Computed values

With GGA-PBE, we obtain for monoclinic Ir2PdNiSi2Ge2 in Pm, No. 6 (remark: doubtful: it includes the strain energy of another functional's geometry) a mixing energy relative to Ir2PdNiSi4 and Ir2PdNiGe4 in the Pm structure of 41.37 meV per atom.